{"formula": "RuIr2Si2", "sg": "P-3m1", "xc": "r2SCAN meta-GGA", "lowest zone-centre optic mode frequency (negative when imaginary) [1/cm]": 125.5}
{"formula": "Al₄CoRh₂Ru", "sg": "R-3m", "xc": "r2SCAN meta-GGA", "volumetric mass density [g cm⁻³]": 7.716, "⟨dNN⟩ [Å]": 2.511, "a-axis lattice constant [Å]": 4.161, "lattice constant c [Å]": 20.40, "mean bond length between the Ru site and its 8 nearest neighbours [Å]": 2.558}
{"formula": "S₈Ta₃W", "sg": "P-6m2", "xc": "HSE06 hybrid DFT", "near-Fermi-level density of states (DOS, window half-width ≈ 0.4 eV) [states/eV per atom]": 0.388}
{"formula": "Pb₂S₄SnZn", "sg": "C2/m", "xc": "DFT (PBEsol)", "compression modulus [GPa]": 51}
{"formula": "AlCd₃Pd₄", "sg": "I4/mmm", "xc": "DFT-LDA", "ΔEf [eV per atom]": -0.5}
{"formula": "HfZrCN", "sg": "P4mm", "xc": "PET-OMat-S (machine-learned potential)", "compression modulus [GPa]": 234}
{"formula": "MnNi2P", "sg": "P4/mmm", "xc": "DFT (PBEsol)", "remark": "doubtful: it relaxed to a cell whose proportions differ from the given one's by over 8%", "near-Fermi-level density of states (DOS, window half-width ≈ 0.4 eV) [states/eV per atom]": 0.631, "largest single-site spin moment (m_max) [μB]": 2.606}
{"formula": "Pt₃Zn₇", "sg": "Amm2", "xc": "PET-OMat-S (machine-learned potential)", "VRH shear modulus G [GPa]": 34.14, "modulus of elasticity (Hill average) [GPa]": 93.38, "Poisson's ratio (Voigt–Reuss–Hill average)": 0.367, "polycrystalline longitudinal elastic wave velocity vl [km/s]": 3.731, "speed of sound (shear waves, polycrystal) [km/s]": 1.708, "elastic Debye temperature θD [K]": 233.4}
{"formula": "GeNiZr", "sg": "P4/nmm", "case": "under an applied pressure of 5 GPa", "xc": "PET-OMAD-S (machine-learned potential)", "cell volume per atom [Å3/atom]": 15}
{"formula": "9R-BaGeO3", "sg": "R-3m", "xc": "BLYP", "mh* (harmonic average over directions) [m_e]": 1.760, "VRH shear modulus G [GPa]": 55.37, "modulus of elasticity (Hill average) [GPa]": 138.8, "stiffness matrix element C11 [GPa]": 187.0, "stiffness matrix element C12 [GPa]": 60.72}
{"formula": "In₂S₆Ta₃", "sg": "R32", "xc": "r2SCAN meta-GGA", "ΔEf [eV per atom]": -1.1}
{"formula": "Pd4Co5", "sg": "I4/mmm", "case": "no spin", "xc": "DFT-LDA", "near-Fermi-level density of states (DOS, window half-width ≈ 0.2 eV) [states/eV per atom]": 2.819}
{"formula": "CsNbTe₄Tl₂", "sg": "I-42m", "xc": "PET-OMAD-S (machine-learned potential)", "VRH shear modulus G [GPa]": 4.85, "modulus of elasticity (Hill average) [GPa]": 13.19, "stiffness matrix element C11 [GPa]": 39.63, "stiffness matrix element C12 [GPa]": 9.14, "stiffness matrix element C13 [GPa]": 4.32, "stiffness matrix element C33 [GPa]": 29.09}
{"formula": "NbRh2Fe", "sg": "P4/mmm", "xc": "MS1", "near-Fermi-level density of states (DOS, window half-width ≈ 0.2 eV) [states/eV per atom]": 0.715, "Fermi velocity averaged over the Fermi surface [10⁵ m/s]": 3.148, "degree of spin polarisation around EF [%]": -50.35, "largest single-site spin moment (m_max) [μB]": 2.979}
{"formula": "Ag₂CdSe₃SiTe", "sg": "Cm", "case": "under an applied pressure of 0.5 GPa", "xc": "r2SCAN-L", "electron effective mass m* [m_e]": 0.11}
{"formula": "C29H23OP", "sg": "Cc", "case": "at 1 GPa", "xc": "HSE06+D3(BJ)", "calculated minimum direct band gap [eV]": 4.421}